Relaxed structures from a DFT study of these cases:
- (ethylcyclopentadienyl)(pyrrolyl)ruthenium adsorbed on a full inhibitor layer of aniline (bound by aniline → C6H6N* + ½ H2; 4.5 per nm²) on bare TiN(100)
- the reaction Ru(EtCp)(NC4H4) → C11H12NRu* + H* (by C-H scission, on the surface's metal atoms; Ru(EtCp)(NC4H4) = (ethylcyclopentadienyl)(pyrrolyl)ruthenium) at a full inhibitor layer of aniline (bound by aniline → C6H6N* + ½ H2; 4.5 per nm²) on bare TiN(100)
- the reaction [C6H6N]* + Ru(EtCp)(NC4H4) → EtCp* + [C6H6N]Ru(NC4H4) (Ru(EtCp)(NC4H4) = (ethylcyclopentadienyl)(pyrrolyl)ruthenium) at a full inhibitor layer of aniline (bound by aniline → C6H6N* + ½ H2; 4.5 per nm²) on bare TiN(100)
- (ethylcyclopentadienyl)(pyrrolyl)ruthenium adsorbed on a full inhibitor layer of aniline (bound by aniline → C6H6N* + ½ H2; 4.5 per nm²), less one molecule per cell, on bare TiN(100)
- the reaction Ru(EtCp)(NC4H4) → C11H12NRu* + H* (by C-H scission, on the surface's metal atoms; Ru(EtCp)(NC4H4) = (ethylcyclopentadienyl)(pyrrolyl)ruthenium) at a full inhibitor layer of aniline (bound by aniline → C6H6N* + ½ H2; 4.5 per nm²), less one molecule per cell, on bare TiN(100)
- the reaction [C6H5N]H* + Ru(EtCp)(NC4H4) → [C6H5N]Ru(NC4H4)* + EtCpH (Ru(EtCp)(NC4H4) = (ethylcyclopentadienyl)(pyrrolyl)ruthenium) at a full inhibitor layer of aniline (bound by aniline → C6H6N* + ½ H2; 4.5 per nm²), less one molecule per cell, on bare TiN(100)

They can include metastable forms and reference structures, such as a clean host or a free molecule. Learned potentials proposed many of the starting structures, and made any amorphous part.

A slab (C42H42N87Ti80), relaxed in r2SCAN+rVV10 with the first 80 atoms held:
251
Lattice="13.3585 0 0 0 13.3585 0 0 0 27.5" pbc="T T F"
N 0 0 6
N 6.679 0 6
Ti 4.676 0.668 6
Ti 11.355 0.668 6
N 2.672 1.336 6
N 9.351 1.336 6
Ti 0.668 2.004 6
Ti 7.347 2.004 6
N 5.343 2.672 6
N 12.023 2.672 6
Ti 3.34 3.34 6
Ti 10.019 3.34 6
N 1.336 4.008 6
N 8.015 4.008 6
Ti 6.011 4.676 6
Ti 12.691 4.676 6
N 4.008 5.343 6
N 10.687 5.343 6
Ti 2.004 6.011 6
Ti 8.683 6.011 6
N 0 6.679 6
N 6.679 6.679 6
Ti 4.676 7.347 6
Ti 11.355 7.347 6
N 2.672 8.015 6
N 9.351 8.015 6
Ti 0.668 8.683 6
Ti 7.347 8.683 6
N 5.343 9.351 6
N 12.023 9.351 6
Ti 3.34 10.019 6
Ti 10.019 10.019 6
N 1.336 10.687 6
N 8.015 10.687 6
Ti 6.011 11.355 6
Ti 12.691 11.355 6
N 4.008 12.023 6
N 10.687 12.023 6
Ti 2.004 12.691 6
Ti 8.683 12.691 6
Ti 0 0 8.112
Ti 6.679 0 8.112
N 4.676 0.668 8.112
N 11.355 0.668 8.112
Ti 2.672 1.336 8.112
Ti 9.351 1.336 8.112
N 0.668 2.004 8.112
N 7.347 2.004 8.112
Ti 5.343 2.672 8.112
Ti 12.023 2.672 8.112
N 3.34 3.34 8.112
N 10.019 3.34 8.112
Ti 1.336 4.008 8.112
Ti 8.015 4.008 8.112
N 6.011 4.676 8.112
N 12.691 4.676 8.112
Ti 4.008 5.343 8.112
Ti 10.687 5.343 8.112
N 2.004 6.011 8.112
N 8.683 6.011 8.112
Ti 0 6.679 8.112
Ti 6.679 6.679 8.112
N 4.676 7.347 8.112
N 11.355 7.347 8.112
Ti 2.672 8.015 8.112
Ti 9.351 8.015 8.112
N 0.668 8.683 8.112
N 7.347 8.683 8.112
Ti 5.343 9.351 8.112
Ti 12.023 9.351 8.112
N 3.34 10.019 8.112
N 10.019 10.019 8.112
Ti 1.336 10.687 8.112
Ti 8.015 10.687 8.112
N 6.011 11.355 8.112
N 12.691 11.355 8.112
Ti 4.008 12.023 8.112
Ti 10.687 12.023 8.112
N 2.004 12.691 8.112
N 8.683 12.691 8.112
N 13.354 0.007 10.241
Ti 4.685 0.656 10.228
Ti 11.34 0.667 10.234
N 2.677 1.331 10.246
N 9.351 1.332 10.241
Ti 0.688 2.027 10.212
Ti 7.361 1.988 10.236
N 5.343 2.678 10.241
N 12.019 2.679 10.238
Ti 3.316 3.345 10.228
Ti 9.987 3.356 10.224
Ti 6.056 4.692 10.23
Ti 12.725 4.689 10.22
N 4.01 5.344 10.246
N 10.688 5.344 10.245
Ti 1.967 6.011 10.228
Ti 8.648 6.007 10.224
Ti 4.701 7.337 10.228
Ti 11.385 7.332 10.224
N 2.681 8.008 10.248
N 9.359 8.011 10.24
Ti 0.676 8.675 10.224
Ti 7.348 8.678 10.235
N 5.338 9.359 10.242
N 12.015 9.352 10.237
Ti 3.307 10.03 10.235
Ti 9.982 10.038 10.221
Ti 12.728 11.339 10.216
Ti 6.054 11.365 10.235
N 4.014 12.019 10.25
N 10.687 12.024 10.244
Ti 1.994 12.684 10.224
Ti 8.644 12.687 10.222
N 6.672 0.004 10.261
N 1.339 4.013 10.255
N 8.016 4 10.258
N 0.001 6.684 10.257
N 6.681 6.686 10.263
N 1.337 10.683 10.253
N 8.015 10.682 10.255
Ti 5.351 2.659 12.22
Ti 12.041 2.662 12.217
Ti 4.011 5.352 12.237
Ti 9.35 8.024 12.221
Ti 5.36 9.343 12.226
Ti 12.036 9.357 12.224
Ti 3.987 12.029 12.25
Ti 10.69 12.031 12.229
Ti 13.352 13.351 12.231
N 4.643 0.671 12.328
Ti 9.349 1.33 12.272
Ti 2.646 1.351 12.283
N 0.655 1.996 12.288
N 7.341 1.986 12.313
N 3.363 3.345 12.341
N 10.04 3.347 12.309
N 6.016 4.676 12.342
N 12.674 4.676 12.321
Ti 10.695 5.339 12.25
N 8.705 6.016 12.334
N 4.661 7.352 12.345
N 11.343 7.365 12.328
Ti 2.662 8.022 12.254
N 0.668 8.672 12.301
N 7.357 8.682 12.339
N 10.036 10.019 12.34
N 6.009 11.354 12.34
N 12.675 11.366 12.349
N 1.999 12.693 12.336
N 8.691 12.699 12.325
N 11.363 0.67 12.385
N 2.017 6.019 12.354
N 3.35 10.026 12.352
Ti 1.369 4.024 12.485
Ti 8.039 3.999 12.498
Ti 6.667 6.667 12.522
Ti 13.327 6.687 12.519
Ti 1.339 10.685 12.496
Ti 6.65 13.343 12.52
Ti 8.056 10.683 12.556
H 10.077 2.078 14.158
H 10.608 6.267 14.332
H 4.874 4.795 14.433
H 3.205 8.87 14.385
N 6.472 0.114 14.499
H 3.105 1.909 14.534
N 1.252 3.819 14.463
N 8.025 3.782 14.477
N 13.271 6.656 14.502
N 6.683 6.784 14.519
N 1.124 10.543 14.469
N 8.093 10.779 14.509
H 10.014 8.897 14.659
H 5.352 11.048 14.734
H 6.947 0.958 14.811
H 0.585 4.487 14.84
H 0.409 11.172 14.823
H 7.568 11.622 14.756
C 2.13 1.615 14.935
H 7.392 4.43 14.939
H 0.805 6.922 14.917
H 7.332 7.495 14.851
C 9.403 1.839 14.977
C 1.135 2.609 15.09
C 11.083 5.845 15.216
C 2.551 8.737 15.245
C 8.426 2.8 15.336
C 5.092 5.172 15.427
C 1.474 9.633 15.423
H 2.74 12.961 15.35
H 10.473 0.06 15.491
C 1.964 0.345 15.478
C 12.449 6.104 15.452
C 5.054 11.754 15.503
C 5.579 13.062 15.471
C 6.058 6.191 15.585
C 9.576 9.183 15.613
C 8.577 10.177 15.645
C 9.721 0.774 15.813
C 13.35 2.276 15.846
H 12.578 3.027 15.991
H 9.215 5.194 16.002
H 3.788 7.216 16.1
C 0.823 0.032 16.206
C 10.27 5.307 16.205
H 3.7 3.833 16.342
C 2.936 7.863 16.256
C 13.209 1.014 16.399
C 5.206 0.572 16.519
H 5.552 1.598 16.489
C 4.453 4.596 16.516
C 7.884 2.69 16.636
H 3.956 10.291 16.614
C 4.297 11.317 16.587
C 12.95 5.76 16.728
H 10.874 7.904 16.734
C 0.778 9.561 16.651
H 0.729 12.417 16.67
C 10.081 8.637 16.787
H 13.272 10.201 16.799
H 0.64 5.942 16.934
C 6.366 6.577 16.911
C 8.09 10.565 16.913
H 12.325 0.796 16.989
H 7.169 3.44 16.967
H 7.316 11.323 16.961
C 9.113 0.642 17.052
H 7.109 7.354 17.069
C 10.785 4.965 17.447
C 8.221 1.634 17.464
C 2.265 7.844 17.472
C 4.437 0.132 17.581
C 3.993 12.171 17.637
C 12.135 5.202 17.697
C 1.176 8.697 17.653
H 9.343 13.16 17.694
C 4.764 4.999 17.81
C 5.73 5.99 17.991
C 9.586 9.031 18.025
C 8.582 9.996 18.074
H 10.142 4.537 18.207
H 2.583 7.17 18.257
H 4.175 0.83 18.369
H 7.759 1.567 18.442
H 3.403 11.819 18.475
H 0.62 8.676 18.584
H 4.265 4.551 18.661
H 12.563 4.945 18.66
H 9.981 8.594 18.934
H 5.987 6.318 18.992
H 8.179 10.315 19.03
